With HSE06 on r2SCAN geometries, we obtain for a recoiling C atom in C [Fd-3m] (bonded to 4 C, 184-atom cell at 0 K, kicked about 3° off [110], 37° from pointing at a bonded neighbour, on a line that passes 0.1 Å from the C atom 2.5 Å ahead, one trajectory after a recoil of 61.6 eV) (remark: not checked against measurements; run without spin, though a magnetic state lies lower) a stored defect energy after relaxation of 26.58 eV.

Calculations on a (110) MgO/CaO superlattice in the rock-salt structure (2 and 2 cation planes in turn, stress-free, space group Pmmn, pseudocubic axes a ≤ b) with DFT (PBEsol) (remark: not checked against measurements) yield a unit-cell dimension a of 4.476 angstrom, a b of 4.476 angstrom, a length of lattice vector c of 4.580 angstrom, a formula-unit volume of 22.94 Å³ and a maximum deviation from 90° of the angles between lattice vectors of 0.7 deg.

Calculations on Hf₀.₂₅Zr₀.₇₅O₂ + 6.25 at.% Ge (cation basis), orthorhombic Pbca, antipolar (stress-free, Zr₂₃Hf₇Ge₂O₆₄ SQS supercell, one configuration) with DFT (LDA) (remark: not checked against measurements) yield a shortest lattice parameter of the pseudocubic cell of 4.971 angstrom, a b_pc (a_pc ≤ b_pc ≤ c_pc) of 5.010 angstrom and a largest pseudocubic lattice parameter of 5.173 angstrom.

With DD-r2SCAN, we obtain for silicon on the hafnium site in polar orthorhombic HfO₂ [Pca2₁] (most stable geometry for each charge state) (remark: not checked against measurements) a defect relaxation volume for q = 0 of -3.2 Å³, a strain derivative of the formation energy in charge state 0 under tensile biaxial strain in the (001) plane of 17 meV/% and a slope of defect formation energy vs. axial tensile strain, uniaxial stress in the [100] direction, q = 0 of -74 meV/%.

Calculations on the reaction Ru(EtCp)(dmpd) → C14H19Ru* + H* (by C-H scission; Ru(EtCp)(dmpd) = (2,4-dimethylpentadienyl)(ethylcyclopentadienyl)ruthenium) at a full inhibitor layer of bis(dimethylamino)dimethylsilane (bound by SiMe2(NMe2)2 → SiC6H17N2* + ½ H2; 1.9 per nm²) on bare Ru(0001) (1.57 nm² cell) with rev-vdW-DF2//r2SCAN+rVV10 (remark: not checked against measurements; an unconfirmed saddle; the inhibitors move aside, over an unknown barrier) yield a transition-state energy relative to the separated reactants of 0.50 eV, an energy barrier with respect to the adsorbed state of 1.18 eV and a shift of the transition-state energy by the inhibitor, inhibited less uninhibited surface, each at its best site of 1.66 eV.

With ωB97M-V//ωB97X-D3(BJ), we obtain for the reaction AsOBr(g) + e⁻ → AsBr(g) + O⁻(g) (remark: not checked against measurements) a thermochemical threshold at 0 K of 3.58 eV.

Calculations on a Si atom (in ClSi; bonded to Cl, and to Ni and 2 Si of the surface) of reacted SiCl2 (split into ClSi (on Ni and Si) and Cl (on Si)) on bare NiSi(010), in the setting Pnma, whose b is the shortest axis (coverage 0.89 per nm²) with r2SCAN+rVV10 (remark: the thin slab distorts; the surface is metastable, as it has a lower form; other products may be lower) yield an interatomic distance between bonded Si and Cl atoms of 2.07 angstrom, an interatomic distance of the Si-Ni bond (adsorbate to substrate) of 2.35 angstrom, a shortest bond length Si-Si (to the surface) of 2.39 Å, a longest bond length Si-Si (to the surface) of 2.41 Å and a height z (z = 0 at the top heavy atom of the adsorbate-free surface) of 1.2 angstrom.

Calculations on the reaction O-H* + HfCl4 → O-HfCl3* + HCl on non-crystalline SiO₂ with 4.1 surface OH groups per square nanometer (1.45 nm² periodic slab model) with r2SCAN+rVV10 (remark: one patch of a glass that a learned potential made; the slab has a lower form) yield a QTAIM charge of the reacting O atom at the transition state of -1.49 e, a QTAIM charge of the reacting H atom at the transition state of 0.47 e, a QTAIM charge of the reacting Hf atom at the transition state of 2.55 e and a QTAIM charge of the reacting Cl atom at the transition state of -0.52 e.

Calculations on the initial uptake of tricarbonyl(2,3-dimethylbutadiene)ruthenium after the inhibitor bis(dimethylamino)dimethylsilane (100 Pa; a full layer wherever it stays) on uncovered TiN(100) vs. amorphous Si₃N₄ functionalized with NH₂ at 4.3/nm² and NH at 4.3/nm² (P_prec = 10 Pa) with transition-state theory on r2SCAN+rVV10 (no better than guessing on published processes) (remark: this method missed its lab check on sticking probabilities; first steps on ideal surfaces, not a film's selectivity; one patch of a glass that a learned potential made; the slab has a lower form; this approach missed its lab check on selectivity; uptake on TiN(100) is rough) yield a decades of uptake selectivity, TiN(100) over Si₃N₄, at 150 °C of -3.5, a decades of uptake selectivity, TiN(100) over Si₃N₄, at 250 °C of -3.4 and a decades of uptake selectivity, TiN(100) over Si₃N₄, at 350 °C of 12.9.

With r2SCAN on HSE06 geometries, we obtain for a missing zinc atom in wurtzite ZnO [P6₃mc] (charge 0, spin 1, about Cs symmetry, nucleus: O with 3 Zn at 2.00 to 2.01 Å, with the most spin, mean of 2 alike) an eQV_zz/h at the ¹⁷O nucleus of -6.22 MHz and a site spin magnetisation (Voronoi-cell integration) of 0.544 electrons.

Calculations on an In atom (bonded to 5 O; 3.13 Å from the defect) at interstitial H (charge +1; as a hydroxyl; nearest metals Ga at 2.3 Å, Ga at 2.5 Å, In at 2.7 Å, In at 3.1 Å and In at 3.3 Å) in indium gallium oxide (amorphous, 2 In per 1 Ga) with HSE06 on r2SCAN geometries (remark: such values missed their lab check, which had only other elements; a learned potential made the glass; includes a lasting rearrangement of the glass) yield a C_Q(¹¹⁵In) of 142 MHz.

Calculations on Si substituting for Ni at the coincidence interface of Si-terminated NiSi2(111) with Ti-terminated TiN(111) (7:12 surface-cell coincidence at 10.9° rotation, TiN strained by -2.8% and -2.8%, one antisite atom per 0.88 nm²) with DFT (r2SCAN) (remark: not checked against measurements; an idealized interface, with no sites tried inside the TiN) yield an energy change on moving the solute from a substitutional site in bulk NiSi₂ to the most stable segregation site of -0.94 eV.

Calculations on a-Mo₃₀Si₄₅N₂₅ (quenched from the melt) with DFT (PBEsol) (remark: a learned potential made the glass) yield a typical nearest-neighbour N–N separation of 2.65 angstrom, a N-to-closest-Mo separation (typ.) of 2.17 angstrom, a N-to-closest-Si separation (typ.) of 1.74 angstrom, a typical nearest-neighbour Mo–Mo separation of 2.77 angstrom, a Mo-to-closest-Si separation (typ.) of 2.47 angstrom and a typical nearest-neighbour Si–Si separation of 2.53 angstrom.

With DFT (r2SCAN), we obtain for oxygen interstitial defect in amorphous In-Ga-Zn oxide of metal composition In:Ga:Zn = 2:1:2 (relative to (1/2)O₂ with E_F at the CB minimum, site whose relaxed q = 0 state is a peroxy group, bonds in Å: first O to Zn 1.95 and In 2.14, second O to In 2.17 and 2.34) (remark: a learned potential made the glass; not checked against measurements, and a related check on crystals missed; a single hole may be bound too weakly; one site in one model) an E_form, charge state -1 of 0.62 eV.

Calculations on a (101̄0)-oriented surface of VSi₂ [P6₂22] (outer planes as cut: V/Si2/Si/V2 at depths of 0.0/0.6/1.3/2.0 Å) with r2SCAN+rVV10//rev-vdW-DF2 (remark: not checked against measurements) yield an E_surf (at mid-range chemical potentials) of 2.86 J/m^2.

Calculations on host In-O bond close to the interface of an amorphous Al₂O₃ film on amorphous InGaZnO₄ (3.3 Å into the amorphous InGaZnO4 from interface 2, total charge 0, reaction: In-O + H2O → In-OH + H-O) with hybrid DFT (HSE06) (remark: one path at one site in one model; may include a change elsewhere in the stack; the products have a lower arrangement; not checked against measurements) yield a final-state energy relative to the isolated neutral site and gas-phase H₂O of 0.42 eV.

With HSE06-D3(BJ)//r2SCAN+rVV10, we obtain for butanethiol adsorbed on H-passivated 4H-SiC(0001) with one H atom per top-layer Si (0.98 nm² periodic slab model) (remark: not checked against measurements; on the hexagonally stacked one of this polytype's two terraces) a molecular ΔE_ads (negative for binding) of -0.50 eV.

With RPBE//r2SCAN+rVV10, we obtain for the etch reaction LaF3(s) + 2 CH4(g) → LaF(CH3)2(g) + 2 HF(g) of bulk LaF₃ crystal [P-3c1] (remark: only r2SCAN+rVV10 has a lab check's verdict) an overall reaction energy, normalized per atom removed of 7.98 eV.

With RPBE, we obtain for a cluster of 4 Au atoms on the clean W termination of WC(0001) (no reaction with the surface) (remark: the same calculation in r2SCAN+rVV10 missed its lab check; a larger cell may hold a lower, longer shape) an energy of the heaped or upright form less the flat-lying form of 0.27 eV.

Calculations on gallium on the aluminum site in B2 RuAl [Pm3̄m] with DFT (PBEsol) (remark: not checked against measurements) yield a triply degenerate eigenvalue of the elastic dipole tensor (> 0 for dilatation of the crystal) of 0.4 eV.

With transition-state theory on rev-vdW-DF2//r2SCAN+rVV10, we obtain for the reaction MoCl5 → MoCl4* + Cl* at a full inhibitor layer of (dimethylamino)trimethylsilane (bound by SiMe3(NMe2) + H* → SiC3H9* + C2H7N; 3.4 per nm²) on non-crystalline TiO₂ with 4.1 surface OH groups per square nanometer (1.46 nm² periodic slab, gas held at 10 Pa) (remark: not checked against measurements; from a constrained structure, not a true saddle; one patch of a glass that a learned potential made; the top may be a constrained point on the way into the layer; with estimated vibrations) a log10 of the rate constant from the adsorbed state in s⁻¹ at 400 °C of 5.7.

Calculations on NbRhP [Pnma] (r²SCAN geometry, b < a < c setting) with hybrid DFT (HSE06) yield a ballistic-limit conductance per cross-sectional area, current crossing the (001) plane of 0.389 ×10¹⁵ S/m², a ballistic-limit conductance per cross-sectional area, current crossing the (100) plane of 0.414 ×10¹⁵ S/m², a ballistic-limit conductance per cross-sectional area, current crossing the (010) plane of 0.490 ×10¹⁵ S/m², a ballistic-limit conductance per cross-sectional area, current crossing the (110) plane of 0.465 ×10¹⁵ S/m², a ballistic-limit conductance per cross-sectional area, current crossing the (101) plane of 0.404 ×10¹⁵ S/m² and a ballistic-limit conductance per cross-sectional area, current crossing the (011) plane of 0.470 ×10¹⁵ S/m².

With RPBE//r2SCAN+rVV10, we obtain for the reaction Al* + 3 F* + 3 H(Me2amd)(g) → Al vacancy + Al(Me2amd)3(g) + 3 HF(g) (Me2amd = N,N'-dimethylacetamidinate) at a top Al atom (originally bonded to 5 F) on amorphous AlF₃ (in-plane supercell area: 1.39 nm2) (remark: r2SCAN+rVV10 missed its lab check on which materials etch; one site of one small amorphous model) an overall reaction energy, normalized per atom removed of 3.98 eV.

Calculations on Mg₄Rh₇As₆ [Im3̄m] (r2SCAN-optimized geometry) with r2SCAN + Boltzmann transport with a constant relaxation time (remark: this method missed its lab check on Hall coefficients for a constant mean free path) yield an ordinary low-field Hall coefficient R_H at 295 K (negative for electrons) of 3.95 ×10⁻¹⁰ m³/C.